DFT results

r2SCAN+SOC predicts that NbW2C2Si (#38) (remark: doubtful: it includes the strain energy of another functional's geometry) has a formation energy of -0.08 eV per atom.
HISS predicts that Ag8BC3 (#221) (remark: doubtful: it includes the strain energy of another functional's geometry) has an energy of mixing ΔE_mix (reference states: Ag2B and Ag2C, both in space group Fm-3m) of -5.970 meV per atom.
DFT-LDA predicts that cubic SrF2 (Fm-3m) (remark: doubtful: it includes the strain energy of another functional's geometry) has a formation energy of -4.22 eV per atom. Measurements on it find a formation enthalpy of -1218 kJ/mol (298 K).
MN15 predicts that ZnSr2BaTe4 (#10) has a calculated energy gap of 2.31 eV.
PET-OMat-S (machine-learned potential) predicts that Al3V2Nb (#12) has a volume of 15.2 Å³/atom.
WC gives NbO (#221) (ε_[111] = +1%, uniaxial) a DOS near EF (about ±0.2 eV) of 0.385 states/eV per atom.
HSE06 hybrid DFT gives TiIrPt2 (P4/mmm) a volume of 14.6 Å³/atom.
r2SCAN meta-GGA gives AlAuInSc (#47) (at the lattice parameters of ScInGaAl) (remark: doubtful) a mean carrier speed at the Fermi energy of 7.211 10⁵ m/s.
DFT (PBEsol) gives MgCdZnO3 (P21/m) a bulk modulus of 156 GPa.
r2SCAN meta-GGA gives ordered Zn0.25Cd0.75AsP (#1) a volume of 22.8 Å³/atom.
DFT (PBEsol) gives GaTlMg2Li2O6 (#5) a volume of 9.9 Å³/atom.
r2SCAN meta-GGA predicts that CuAu-ordered GaAlN2 (P-4m2) (at 2.5 GPa) has a lattice parameter along the a axis of 3.128 Å, a unit cell dimension c of 4.406 Å, a ρ_calc of 4.803 g cm⁻³, a mean nearest-neighbor separation of 1.899 Å, a minimum distance from N to its nearest neighbors of 1.884 Å and a maximum first-shell bond length around nitrogen of 1.943 Å.
SevenNet-l3i5 (machine-learned potential) predicts that RhAgS2 (#166) has a frequency of the lowest Γ-point optical mode (negative values denote imaginary frequencies) of 52.75 cm-1.
DFT (PBEsol) predicts that NbPt2 (Immm) (+1% uniaxial strain along [010]) has a DOS near EF (about ±0.2 eV) of 0.527 states/eV per atom, a mean carrier speed at the Fermi energy of 6.361 10⁵ m/s, an elastic strain energy of 1.142 meV per atom and a uniaxial stress σ (positive in tension) of 2.346 GPa.
DFT (PBEsol) predicts that Pb2BeMgAs4 (#82) has a volume of 25.8 Å³/atom.
r2SCAN+rVV10 gives Al3YSi2O10 (#34) an electron effective mass m* of 0.45 m0.
SG4 gives Ba2CN2BrCl (#8) a bulk modulus of 36 GPa.
SOGGA11 predicts that Hf3SeS2 (#63) has a volume of 18.0 Å³/atom.
SCAN+rVV10 predicts that RhCdTlCl6 (#149) ((10-10) in-plane biaxial strain of +1%, no out-of-plane cell relaxation) has a calculated energy gap of 2.08 eV.
DFT (PBEsol) predicts that PdCo2Pt (#99) (at the lattice parameters of FeCo2Pd) has a frequency of the lowest Γ-point optical mode (negative values denote imaginary frequencies) of 123.2 cm-1.
N12 gives In2CuAgTe4 (#121) ((001) plane strained biaxially by -1%) a volume of 31.4 Å³/atom.
SevenNet-0 (machine-learned potential) predicts that Ca2ThTe3S (Amm2) has a bulk modulus of 26 GPa.
WC predicts that GaCoMn2 (#216) ((111) plane strained biaxially by +1.6%) has a DOS near EF (about ±0.2 eV) of 1.230 states/eV per atom, a mean carrier speed at the Fermi energy of 1.924 10⁵ m/s, a near-EF spin polarization of -38.85 % and a highest spin moment of any atom of 3.013 μ_B.
AM05 predicts that C54 TiSi2 (#70) (ε_[100] = -1.2%, uniaxial) has a DOS near EF (about ±0.2 eV) of 0.363 states/eV per atom, an elastic strain energy of 2.157 meV per atom and a uniaxial stress σ (positive in tension) of -4.232 GPa.